First-principles data

Calculations on an In atom (with a share of the trapped electrons; neighbours O at 2.17, 2.29, 2.31 and 2.34 Å; nearest metal Ga at 2.60 Å; 3.25 Å from the defect) at interstitial H (charge -1; as a hydroxyl; nearest metals Ga at 2.4 Å, Ga at 2.5 Å, Ga at 2.6 Å, Ga at 2.6 Å and In at 2.8 Å) in amorphous In-Ga-O with In:Ga = 1:2 with HSE06 ΔSCF on r2SCAN geometries (remark: not checked against measurements; a learned potential made the glass; metals trap two of the electrons, and in HSE06 such forms are almost never as stable as charge +1; includes a lasting rearrangement of the glass; without the cell's charged background, about 0.2 eV higher per unit of positive charge) yield a ΔBE(In 3d) relative to the In mean in the defect-free film of -0.28 eV.

With LAK ΔSCF on r2SCAN geometries, we obtain for an In atom (with a share of the trapped electrons; neighbours O at 2.16, 2.21, 2.25 and 2.43 Å; nearest metal Ga at 2.73 Å; 2.66 Å from the defect) at interstitial H (charge -1; as a hydroxyl; nearest metals Ga at 2.6 Å, In at 2.7 Å, In at 2.7 Å, Zn at 2.8 Å and Zn at 2.8 Å) in amorphous oxide with a metal composition of In:Ga:Zn = 3:1:2 (remark: not checked against measurements; a learned potential made the glass; metals trap two of the electrons, and in HSE06 such forms are almost never as stable as charge +1; includes a lasting rearrangement of the glass; without the cell's charged background, about 0.2 eV higher per unit of positive charge) a ΔBE(In 3d) relative to the In mean in the defect-free film of 0.00 eV.

With HSE06 ΔSCF on r2SCAN geometries, we obtain for a metal with a share of the trapped electrons at an O vacancy holding one H (charge -1; with two electrons trapped on metals) in amorphous oxide with a metal composition of In:Ga:Zn = 1:2:1 (remark: not checked against measurements; a learned potential made the glass; without the cell's charged background, about 0.2 eV higher per unit of positive charge; some sites may ionize in a larger cell; some sites aren't minima in HSE06; some sites include a lasting rearrangement of the glass; most sites are probably less stable than at charge +1) an avg. ΔBE(In 3d) (3 sites bonded to 3 O, vs. mean In BE of the defect-free film) of -0.75 eV, an avg. ΔBE(In 3d) (13 sites bonded to 4 O, vs. mean In BE of the defect-free film) of -0.52 eV and an avg. ΔBE(In 3d) (3 sites bonded to 5 O, vs. mean In BE of the defect-free film) of -0.68 eV.

With LAK ΔSCF on r2SCAN geometries, we obtain for an In atom (neighbours O at 2.07, 2.07, 2.12 and 2.17 Å; H at 1.88 Å; nearest metal In at 3.14 Å; 1.88 Å from the defect) at an O vacancy holding one H (charge +1; as H on metal; the missing O was bonded to 3 In; nearest metals In at 2.1 Å, In at 2.2 Å, In at 2.5 Å, Zn at 3.1 Å and Zn at 3.1 Å) in amorphous In-Zn-O with In:Zn = 2:1 (remark: not checked against measurements; a learned potential made the glass; without the cell's charged background, about 0.2 eV higher per unit of positive charge) a ΔBE(In 3d) relative to the In mean in the defect-free film of -0.09 eV.

Calculations on an In atom (neighbours O at 2.06, 2.10, 2.15, 2.17 and 2.18 Å; nearest metal In at 2.93 Å; 2.42 Å from the defect) at an O vacancy (charge +2; the missing O was bonded to 4 In; nearest metals In at 2.4 Å, In at 2.4 Å, In at 2.4 Å, In at 2.5 Å and In at 3.1 Å) in amorphous In2O3 with LAK ΔSCF on r2SCAN geometries (remark: not checked against measurements; a learned potential made the glass; without the cell's charged background, about 0.2 eV higher per unit of positive charge) yield a ΔBE(In 3d) relative to the In mean in the defect-free film of 0.03 eV.

With r2SCAN ΔSCF, we obtain for an In atom (neighbours O at 2.05, 2.12, 2.15, 2.15, 2.25 and 2.28 Å; nearest metal Zn at 3.18 Å) in amorphous In-Zn-O with In:Zn = 5:1 (quenched structure 6, no defects) (remark: not checked against measurements; a learned potential made the glass) a ΔBE(In 3d) relative to the In mean in the defect-free film of -0.34 eV.

Calculations on an In atom (with a share of the trapped electrons; neighbours O at 2.16, 2.20 and 2.28 Å; nearest metal Ga at 2.83 Å; 2.54 Å from the defect) at interstitial H (charge -1; as a hydroxyl; nearest metals Ga at 2.4 Å, Ga at 2.5 Å, In at 2.5 Å, Ga at 3.3 Å and Ga at 3.5 Å) in amorphous oxide with a metal composition of In:Ga:Zn = 1:4:1 with LAK ΔSCF on r2SCAN geometries (remark: not checked against measurements; a learned potential made the glass; the structure isn't a minimum in HSE06; metals trap two of the electrons, and in HSE06 such forms are almost never as stable as charge +1; includes a lasting rearrangement of the glass; without the cell's charged background, about 0.2 eV higher per unit of positive charge) yield a ΔBE(In 3d) relative to the In mean in the defect-free film of -0.63 eV.

With LAK ΔSCF on r2SCAN geometries, we obtain for an In atom (neighbours O at 2.10, 2.17, 2.18, 2.20, 2.33 and 2.49 Å; nearest metal Zn at 3.01 Å; 2.93 Å from the defect) at interstitial H (charge +1; as a hydroxyl; nearest metals Zn at 2.5 Å, In at 2.8 Å, In at 2.9 Å, In at 3.0 Å and In at 3.0 Å) in amorphous oxide with a metal composition of In:Ga:Zn = 10:1:1 (remark: not checked against measurements; a learned potential made the glass; the structure isn't a minimum in HSE06; includes a lasting rearrangement of the glass; without the cell's charged background, about 0.2 eV higher per unit of positive charge) a ΔBE(In 3d) relative to the In mean in the defect-free film of 0.48 eV.

Calculations on an In atom (neighbours O at 2.04, 2.11, 2.22 and 2.23 Å; H at 1.84 Å; nearest metal In at 3.14 Å; 1.84 Å from the defect) at an O vacancy with one H 2.5 Å away (charge -1; as H on metal; the missing O was bonded to 2 In, 1 Ga and 1 Zn; the metals nearest to the vacant site are In at 1.8 Å, In at 1.9 Å, In at 2.7 Å, In at 3.3 Å and Ga at 3.6 Å) in amorphous In-Ga-Zn oxide (In:Ga:Zn = 5:1:3) with LAK ΔSCF on r2SCAN geometries (remark: not checked against measurements; a learned potential made the glass; it may ionize in a larger cell; metals trap two of the electrons, and in HSE06 such forms are almost never as stable as charge +1; without the cell's charged background, about 0.2 eV higher per unit of positive charge) yield a ΔBE(In 3d) relative to the In mean in the defect-free film of -0.06 eV.

With HSE06 ΔSCF, we obtain for an In atom (bonded to 1 H at 1.80 Å and 4 O at 2.11 to 2.17 Å; bonded to the added H; 1.8 Å into the amorphous InGaZn4O7 from the interface) at an O vacancy with added 2 H (charge +2; 1.4 Å into the amorphous InGaZn4O7 from the interface) in a stack of amorphous HfO$_2$ film on amorphous InGaZn$_4$O$_7$ (remark: atoms' shifts narrowly missed their lab check; one small model of the interface; includes a wider rearrangement of the stack; atoms move off their sites) an In 3d core-electron binding energy shift (ΔCEBE), zeroed at the interior average of the amorphous InGaZn$_4$O$_7$ film without the defect of -0.24 eV.

With PBEsol ΔSCF on HSE06 geometries, we obtain for an In atom (bonded to 4 O at 2.08 to 2.29 Å and 1 In at 3.00 Å; 2.0 Å from the defect's centre; 6.0 Å into the amorphous InGaZnO4 from the other interface) at an O vacancy (charge 0; 6.4 Å into the amorphous InGaZnO4 from the interface) in a stack of amorphous Al$_2$O$_3$ film on amorphous InGaZnO$_4$ (remark: atoms' shifts narrowly missed their lab check; one small model of the interface) a defect-induced shift in the In 3d binding energy of the same atom of -0.24 eV, an In 3d initial-state shift referenced to the same atom without the defect of 0.33 eV and a final-state contribution to the In 3d core-level shift relative to the same atom without the defect of -0.57 eV.

With LAK ΔSCF on r2SCAN geometries, we obtain for an In atom (with a share of the trapped electrons; neighbours O at 2.13, 2.13 and 2.22 Å; nearest metal Ga at 2.95 Å; 1.57 Å from the defect) at an O vacancy (charge 0; the missing O was bonded to 2 In and 1 Ga; nearest metals In at 1.6 Å, Ga at 1.7 Å, In at 2.4 Å, Zn at 3.3 Å and In at 3.6 Å) in amorphous oxide with a metal composition of In:Ga:Zn = 5:1:6 (remark: not checked against measurements; a learned potential made the glass; it may ionize in a larger cell) a ΔBE(In 3d) relative to the In mean in the defect-free film of -0.53 eV.

Calculations on the N$_{\mathrm{P}}$–H$_{\mathrm{i}}$ complex in cubic indium phosphide (space group F$\bar{4}$3m, cubic) (charge +1, atom: In with 1 N at 2.25 Å and 3 P at 2.54 to 2.58 Å, 2.3 Å from the defect) with HSE06 ΔSCF on r2SCAN geometries (remark: such values missed their lab check, which had only other elements; one k-point can split like atoms by about 0.3 eV) yield an In 3d XPS chemical shift relative to the defect-free host of 0.43 eV.

Calculations on an In atom (with a share of the trapped electrons; neighbours O at 2.13, 2.18, 2.23 and 2.28 Å; H at 2.10 Å; nearest metal In at 3.02 Å; 1.98 Å from the defect) at an O vacancy holding one H (charge -1; as H on metal; the missing O was bonded to 2 In and 1 Ga; nearest metals In at 2.0 Å, In at 2.1 Å, Ga at 2.1 Å, Zn at 2.7 Å and Zn at 3.2 Å) in amorphous oxide with a metal composition of In:Ga:Zn = 2:1:1 with LAK ΔSCF on r2SCAN geometries (remark: not checked against measurements; a learned potential made the glass; it may ionize in a larger cell; metals trap two of the electrons, and in HSE06 such forms are almost never as stable as charge +1; without the cell's charged background, about 0.2 eV higher per unit of positive charge) yield a ΔBE(In 3d) relative to the In mean in the defect-free film of -0.35 eV.

Calculations on an In atom (neighbours O at 1.99, 2.04, 2.08 and 2.14 Å; nearest metal Ga at 3.19 Å; 2.4 Å from the defect) at an O vacancy (charge +2; the missing O was bonded to 2 In and 1 Ga; nearest metals Ga at 2.1 Å, In at 2.3 Å, In at 2.4 Å, In at 3.4 Å and In at 3.6 Å) in amorphous In-Ga-O with In:Ga = 2:1 with r2SCAN ΔSCF (remark: not checked against measurements; a learned potential made the glass; without the cell's charged background, about 0.2 eV higher per unit of positive charge) yield a ΔBE(In 3d) relative to the In mean in the defect-free film of 0.18 eV.

Calculations on an In atom (neighbours O at 2.01, 2.03, 2.07 and 2.11 Å; nearest metal Zn at 2.96 Å) in amorphous In-Ga-Zn oxide (In:Ga:Zn = 1:3:6) (defect-free, quenched sample 7) with r2SCAN ΔSCF (remark: not checked against measurements; a learned potential made the glass) yield a ΔBE(In 3d) relative to the In mean in the defect-free film of 0.34 eV.

With PBEsol ΔSCF on HSE06 geometries, we obtain for an In atom (bonded to 5 O at 2.06 to 2.44 Å and 1 F at 2.11 Å; bonded to the added F; 1.6 Å into the amorphous InGaZnO4 from the interface) at an O vacancy with added F (charge +1; 0.9 Å into the amorphous InGaZnO4 from the interface) in a stack of amorphous HfO2 on amorphous InGaZnO4 (remark: atoms' shifts narrowly missed their lab check; one small model of the interface; includes a wider rearrangement of the stack) a defect-induced shift in the In 3d binding energy of the same atom of 0.18 eV, an In 3d initial-state shift referenced to the same atom without the defect of 0.10 eV and a final-state contribution to the In 3d core-level shift relative to the same atom without the defect of 0.08 eV.

Calculations on an In atom (neighbours O at 2.01, 2.05, 2.07, 2.25 and 2.44 Å; nearest metal In at 3.06 Å; 2.28 Å from the defect) at an O vacancy (charge +2; the missing O was bonded to 3 In and 1 Ga; nearest metals In at 2.3 Å, In at 2.4 Å, Ga at 2.4 Å, In at 2.5 Å and Ga at 3.7 Å) in amorphous oxide with a metal composition of In:Ga:Zn = 3:2:1 with LAK ΔSCF on r2SCAN geometries (remark: not checked against measurements; a learned potential made the glass; without the cell's charged background, about 0.2 eV higher per unit of positive charge) yield a ΔBE(In 3d) relative to the In mean in the defect-free film of 0.50 eV.

With HSE06 ΔSCF on r2SCAN geometries, we obtain for an In atom (neighbours O at 2.12, 2.14, 2.14, 2.16, 2.22 and 2.43 Å; nearest metal Ga at 3.09 Å; 3.91 Å from the defect) at interstitial H (charge +1; as a hydroxyl; nearest metals Ga at 2.5 Å, Ga at 2.6 Å, In at 2.8 Å, Ga at 2.8 Å and Ga at 2.8 Å) in amorphous In-Ga-O with In:Ga = 1:5 (remark: not checked against measurements; a learned potential made the glass; includes a lasting rearrangement of the glass; without the cell's charged background, about 0.2 eV higher per unit of positive charge) a ΔBE(In 3d) relative to the In mean in the defect-free film of -0.38 eV.

Calculations on an In atom (with a share of the trapped electrons; neighbours O at 2.11 and 2.16 Å; nearest metal Ga at 3.18 Å; 2.97 Å from the defect) at interstitial H (charge -1; as a hydroxyl; nearest metals Ga at 2.3 Å, Zn at 2.4 Å, In at 3.0 Å, Ga at 3.1 Å and In at 3.1 Å) in amorphous In-Ga-Zn oxide (In:Ga:Zn = 1:1:2) with LAK ΔSCF on r2SCAN geometries (remark: not checked against measurements; a learned potential made the glass; it may ionize in a larger cell; metals trap two of the electrons, and in HSE06 such forms are almost never as stable as charge +1; without the cell's charged background, about 0.2 eV higher per unit of positive charge) yield a ΔBE(In 3d) relative to the In mean in the defect-free film of -0.79 eV.

With HSE06 ΔSCF on r2SCAN geometries, we obtain for a metal with a share of the trapped electrons at an O vacancy holding one H (charge -1; with two electrons trapped on metals) in amorphous oxide with a metal composition of In:Ga:Zn = 1:1:4 (remark: not checked against measurements; a learned potential made the glass; without the cell's charged background, about 0.2 eV higher per unit of positive charge; most sites may ionize in a larger cell; some sites include a lasting rearrangement of the glass; most sites are probably less stable than at charge +1) a site-averaged In 3d CLS (15 In sites, site BE minus mean In BE in the defect-free film) of -0.57 eV, a ΔE$_B$(In 3d) relative to the In average in the defect-free film (minimum of 15 In sites) of -1.16 eV, an In 3d core-level binding energy shift relative to the In average in the defect-free film (maximum over 15 sites where the atom is In) of -0.02 eV, an avg. ΔBE(In 3d) (5 sites bonded to 3 O, vs. mean In BE of the defect-free film) of -0.52 eV, an avg. ΔBE(In 3d) (7 sites bonded to 4 O, vs. mean In BE of the defect-free film) of -0.66 eV and a site-averaged Zn 2p CLS (14 Zn sites, site BE minus mean Zn BE in the defect-free film) of -0.04 eV.

Calculations on an In atom (neighbours O at 2.01, 2.05, 2.05 and 2.14 Å; nearest metal Ga at 3.25 Å; 2.36 Å from the defect) at an O vacancy (charge +2; the missing O was bonded to 3 In; nearest metals In at 2.2 Å, In at 2.4 Å, In at 2.7 Å, Ga at 2.8 Å and Zn at 3.3 Å) in amorphous oxide with a metal composition of In:Ga:Zn = 2:3:1 with LAK ΔSCF on r2SCAN geometries (remark: not checked against measurements; a learned potential made the glass; without the cell's charged background, about 0.2 eV higher per unit of positive charge) yield a ΔBE(In 3d) relative to the In mean in the defect-free film of 0.23 eV.

Calculations on an In atom (with a share of the trapped electrons; neighbours O at 2.11, 2.12, 2.17 and 2.17 Å; nearest metal In at 2.94 Å; 1.87 Å from the defect) at an O vacancy (charge 0; the missing O was bonded to 2 In and 1 Ga; nearest metals In at 1.3 Å, In at 1.9 Å, Ga at 2.6 Å, Zn at 3.1 Å and In at 3.9 Å) in amorphous In-Ga-Zn oxide (In:Ga:Zn = 4:1:1) with LAK ΔSCF on r2SCAN geometries (remark: not checked against measurements; a learned potential made the glass) yield a ΔBE(In 3d) relative to the In mean in the defect-free film of -0.46 eV.

With LAK ΔSCF on r2SCAN geometries, we obtain for an In atom (with a share of the trapped electrons; neighbours O at 2.06, 2.09, 2.14 and 2.24 Å; nearest metal Zn at 3.13 Å; 2.09 Å from the defect) at an O vacancy (charge 0; the missing O was bonded to 3 In and 1 Zn; nearest metals Zn at 1.9 Å, In at 1.9 Å, In at 2.1 Å, In at 2.3 Å and Ga at 3.3 Å) in amorphous In-Ga-Zn oxide (In:Ga:Zn = 2:1:3) (remark: not checked against measurements; a learned potential made the glass) a ΔBE(In 3d) relative to the In mean in the defect-free film of -0.10 eV.

Calculations on an In atom (bonded to 2 O at 2.15 to 2.21 Å and 2 As at 2.58 to 2.61 Å; 3.1 Å from the defect's centre; 0.6 Å into the In0.5Ga0.5As from the interface) at an O vacancy (charge +2; at the interface) in a stack of Al$_2$O$_3$/In$_{0.5}$Ga$_{0.5}$As(001) stack (cation-terminated substrate) with PBEsol ΔSCF on HSE06 geometries (remark: atoms' shifts narrowly missed their lab check; one small model of the interface; the alloy is an ordered stand-in) yield an In 3d BE shift (reference: mean line position inside defect-free In$_{0.5}$Ga$_{0.5}$As) of 0.81 eV, an In 3d core-level shift in the initial-state approximation, relative to the average for atoms inside the In$_{0.5}$Ga$_{0.5}$As in the absence of the defect of 0.49 eV and an In 3d CLS, final-state term (zero at the mean line inside defect-free In$_{0.5}$Ga$_{0.5}$As) of 0.32 eV.

With LAK ΔSCF on r2SCAN geometries, we obtain for an In atom (with a share of the trapped electrons; neighbours O at 2.14, 2.22, 2.24, 2.24 and 2.26 Å; nearest metal Ga at 3.15 Å; 1.98 Å from the defect) at an O vacancy (charge 0; the missing O was bonded to 3 In and 1 Ga; nearest metals Ga at 1.6 Å, In at 2.0 Å, In at 2.3 Å, In at 2.7 Å and Ga at 3.4 Å) in amorphous In-Ga-O with In:Ga = 3:1 (remark: not checked against measurements; a learned potential made the glass; it may ionize in a larger cell) a ΔBE(In 3d) relative to the In mean in the defect-free film of -0.27 eV.

Calculations on an In atom (neighbours O at 2.10, 2.12, 2.13, 2.19, 2.22 and 2.45 Å; nearest metal Ga at 3.02 Å) in amorphous In-Ga-O with In:Ga = 1:1 (quenched structure 5, no defects) with HSE06 ΔSCF on r2SCAN geometries (remark: not checked against measurements; a learned potential made the glass) yield a ΔBE(In 3d) relative to the In mean in the defect-free film of -0.03 eV.

With r2SCAN ΔSCF, we obtain for an In atom (with a share of the trapped electrons; neighbours O at 2.21, 2.24 and 2.31 Å; nearest metal Zn at 2.84 Å; 2.73 Å from the defect) at interstitial H (charge -1; as a hydroxyl; nearest metals Zn at 2.3 Å, Zn at 2.4 Å, Zn at 2.4 Å, In at 2.7 Å and Zn at 2.8 Å) in amorphous In-Zn-O with In:Zn = 1:3 (remark: not checked against measurements; a learned potential made the glass; it may ionize in a larger cell; metals trap two of the electrons, and in HSE06 such forms are almost never as stable as charge +1; includes a lasting rearrangement of the glass; without the cell's charged background, about 0.2 eV higher per unit of positive charge) a ΔBE(In 3d) relative to the In mean in the defect-free film of -0.57 eV.

Calculations on an In atom (with a share of the trapped electrons; neighbours O at 2.10, 2.14, 2.15 and 2.24 Å; nearest metal Zn at 2.85 Å; 4.5 Å from the defect) at interstitial H (charge -1; as a hydroxyl; nearest metals In at 2.6 Å, Zn at 2.6 Å, Zn at 2.6 Å, In at 2.7 Å and In at 2.8 Å) in amorphous oxide with a metal composition of In:Ga:Zn = 2:1:2 with LAK ΔSCF on r2SCAN geometries (remark: not checked against measurements; a learned potential made the glass; it may ionize in a larger cell; metals trap two of the electrons, and in HSE06 such forms are almost never as stable as charge +1; without the cell's charged background, about 0.2 eV higher per unit of positive charge) yield a ΔBE(In 3d) relative to the In mean in the defect-free film of -1.04 eV.

With PBEsol ΔSCF on r2SCAN geometries, we obtain for In on Zn's site next to interstitial H in zinc-blende ZnSe (space group F-43m) (charge 0, atom: In with 1 H at 1.81 Å and 4 Se at 2.63 to 2.84 Å, part of the defect) (remark: such values missed their lab check, which had only other elements) an In 3d binding energy minus that of indium substituting for zinc in charge state +1 of -0.99 eV.

With r2SCAN ΔSCF on HSE06 geometries, we obtain for an In atom (bonded to 5 O at 2.20 to 2.46 Å and 1 Al at 2.89 Å; 1.8 Å from the defect's centre; 1.0 Å into the amorphous In3GaZn2O8 from the interface) at an O vacancy (charge 0; 0.6 Å into the amorphous In3GaZn2O8 from the interface) in a stack of amorphous Al$_2$O$_3$ film on amorphous In$_3$GaZn$_2$O$_8$ (remark: atoms' shifts narrowly missed their lab check; one small model of the interface) an In 3d core-electron binding energy shift (ΔCEBE), zeroed at the interior average of the amorphous In$_3$GaZn$_2$O$_8$ film without the defect of -0.20 eV.

With r2SCAN ΔSCF, we obtain for the In$_{\mathrm{Ge}}$–P$_{\mathrm{Ge}}$ complex in diamond-cubic germanium (space group Fd$\bar{3}$m, cubic) (at the measured lattice, charge 0, atom: In with 1 P at 2.56 Å and 3 Ge at 2.56 Å, part of the defect) (remark: such values missed their lab check, which had only other elements; one k-point can split like atoms by about 0.3 eV) an In 3d binding energy minus that of indium substituting for germanium in charge state -1 of 0.53 eV, an initial-state contribution to the In 3d core-level shift relative to substitutional In on the Ge site in charge state -1 of 0.47 eV and a final-state contribution to the In 3d core-level shift relative to In on the Ge site in charge state -1 of 0.06 eV.